{"compound": "fluorinated monoclinic HfO2(-111), with 18.3 F per nm²", "system": "top Hf atom (originally bonded to 6 F; already out on the surface, 6.3 Å from its lattice site), in a rebuilt form of the surface, 1.31 nm² cell", "method": "r2SCAN+rVV10", "remark": "the surface has many rebuilt forms, and lower ones may exist; the surface is metastable, as it has a lower form", "Bader charge q of the hafnium atom [e]": 2.85}